First-principles data

r2SCAN gives Ti2HfC3 (No. 71) a resistivity times mean free path along worst axis of 25.8 ×10⁻¹⁶ Ω m².
r2SCAN predicts that Ca5Si7 (No. 189) has a resistivity times mean free path along worst axis of 138 ×10⁻¹⁶ Ω m².
r2SCAN gives Ag2LaSr (No. 123) a resistivity times mean free path along worst axis of 18.9 ×10⁻¹⁶ Ω m².
r2SCAN gives Al3Au4Cu2 (No. 15) a resistivity times mean free path along worst axis of 16.8 ×10⁻¹⁶ Ω m².
r2SCAN predicts that Co2Nb2Ti3 (No. 12) has a resistivity times mean free path along worst axis of 30.7 ×10⁻¹⁶ Ω m² and a spin polarisation of current of -4 %.
r2SCAN predicts that Sc3RhC4 (C2/m) has a resistivity times mean free path along worst axis of 89.0 ×10⁻¹⁶ Ω m².
r2SCAN gives Ca2AgAu6 (P-3m1) a resistivity times mean free path along worst axis of 19.3 ×10⁻¹⁶ Ω m².
r2SCAN gives Al3Pd2RhHf3 (No. 189) a resistivity times mean free path along worst axis of 41.9 ×10⁻¹⁶ Ω m².
r2SCAN predicts that AlGaSc (No. 62) has a resistivity times mean free path along worst axis of 21.8 ×10⁻¹⁶ Ω m².
r2SCAN+rVV10 predicts that MnUTe3 (Cmcm) has a resistivity times mean free path along worst axis of 159 ×10⁻¹⁶ Ω m² and a spin polarisation of current of 76 %.
r2SCAN gives Rh6HfGe4 (No. 187) a resistivity times mean free path along worst axis of 25.8 ×10⁻¹⁶ Ω m².
r2SCAN predicts that ordered LaGa1.5Al2.5 (No. 115) has a resistivity times mean free path along worst axis of 17.5 ×10⁻¹⁶ Ω m².
r2SCAN gives CaYSc (C2/m) a resistivity times mean free path along worst axis of 91.9 ×10⁻¹⁶ Ω m².
r2SCAN gives GaIrNi (No. 8) a resistivity times mean free path along worst axis of 18.8 ×10⁻¹⁶ Ω m² and a spin polarisation of current of 63 %.
r2SCAN predicts that RhMo2Nb3 (No. 65) has a resistivity times mean free path along worst axis of 20.7 ×10⁻¹⁶ Ω m².
r2SCAN+U gives CuCm2O4 (No. 139) a resistivity times mean free path along worst axis of 312 ×10⁻¹⁶ Ω m².
r2SCAN gives Al3Cu2NiZrY2 (No. 38) a resistivity times mean free path along worst axis of 22.3 ×10⁻¹⁶ Ω m².
r2SCAN predicts that Ga3CoTi2 (No. 194) has a resistivity times mean free path along worst axis of 24.8 ×10⁻¹⁶ Ω m² and a spin polarisation of current of 29 %.
r2SCAN gives Cu2NiY2 (No. 12) a resistivity times mean free path along worst axis of 22.0 ×10⁻¹⁶ Ω m².
r2SCAN predicts that Sc6CN2S3 (No. 12) has a resistivity times mean free path along worst axis of 26.3 ×10⁻¹⁶ Ω m².
r2SCAN predicts that ScTa2Ru2 (Cmcm) has a resistivity times mean free path along worst axis of 34.1 ×10⁻¹⁶ Ω m².
r2SCAN+rVV10 gives SnY6Te3S2 (No. 12) a resistivity times mean free path along worst axis of 41.8 ×10⁻¹⁶ Ω m².
r2SCAN predicts that ordered Ba2.5Sr2.5In (No. 12) has a resistivity times mean free path along worst axis of 58.9 ×10⁻¹⁶ Ω m² and a spin polarisation of current of 18 %.
r2SCAN gives Ba3Sr7In4 (C2/m) a resistivity times mean free path along worst axis of 116 ×10⁻¹⁶ Ω m² and a spin polarisation of current of -98 %.
r2SCAN predicts that Al6ZnTi (No. 123) has a resistivity times mean free path along worst axis of 15.1 ×10⁻¹⁶ Ω m².
r2SCAN+rVV10 gives Ta3Te4Se2 (C2/m) a resistivity times mean free path along worst axis of 109 ×10⁻¹⁶ Ω m².
r2SCAN gives Ga3AuPd2Mg3 (No. 189) a resistivity times mean free path along worst axis of 17.5 ×10⁻¹⁶ Ω m².
r2SCAN+rVV10 gives YbLaSe3 (No. 63) a resistivity times mean free path along worst axis of 385 ×10⁻¹⁶ Ω m².
r2SCAN gives Ac3Al4Si6 (P-3m1) a resistivity times mean free path along worst axis of 229 ×10⁻¹⁶ Ω m².
r2SCAN predicts that SrMg7Al5 (Imm2) has a resistivity times mean free path along worst axis of 20.0 ×10⁻¹⁶ Ω m².
r2SCAN gives BaC8 (No. 191) a resistivity times mean free path along worst axis of 88.8 ×10⁻¹⁶ Ω m².
r2SCAN predicts that Pd2EuLa (No. 38) has a resistivity times mean free path along worst axis of 20.9 ×10⁻¹⁶ Ω m² and a spin polarisation of current of -12 %.